We ran rev-vdW-DF2 on r2SCAN+rVV10 geometries on the reaction Si-O + HCl → Si-Cl + H-O of one molecule with one Si-O bond in densified glassy SiO₂ (for one representative 1.62 Å Si–O bond, attacked Si coordinated by 4 O, leaving O by 2 Si, Si–O–Si angle 139°) (remark: barely checked against measurements; the glass is a bond-switching model; probably about 0.2 eV too low, to judge by coupled cluster on molecules; the attacked bond doesn't fully break) and found that its relative TS energy ΔETS (w.r.t. the gas-phase reactant and guest-free glass) is 2.19 eV and its reaction barrier measured from the molecule's most stable state beside the bond is 1.35 eV.

When the reaction Si-Si + H2S → Si-SH + H-Si of one molecule with one Si-Si bond in hydrogenated amorphous silicon, with 10% H (modelled as H12Si108) (at one 2.36 Å bond picked as typical, with the attacked Si bonded to 4 Si, and the leaving Si to 4 Si at angles of 88°, 102° and 111° to the bond) is calculated with PBE0-D3(BJ) on r2SCAN+rVV10 geometries (remark: barely checked against measurements; a learned potential made the glass; other bonds change too; some cells of the glass have a lower form; probably about 0.2 eV too low, to judge by coupled cluster on molecules), the relative TS energy ΔETS (w.r.t. the gas-phase reactant and guest-free glass) is 2.40 eV.